Sc₄ZnIn₃ (P4/mmm) | r2SCAN | Bader volume averaged over Sc sites 13.4 Å^3 | Bader volume averaged over Zn sites 24.2 Å^3 | Bader volume averaged over In sites 31.0 Å^3
Nb₂Co₄P₃ (P6̄2m) | r2SCAN | Bader volume averaged over Nb sites 12.7 Å^3 | Bader volume averaged over Co sites 10.4 Å^3 | Bader volume averaged over P sites 13.8 Å^3